DFT results

beta-Ge3N4 (P63/m) (+3% biaxial strain in the (0001) plane, other dimensions held) was studied in GGA-PBEsol, where its strain energy equals 29.59 meV/atom and its mean in-plane normal stress in the tension-positive convention equals 12.01 GPa.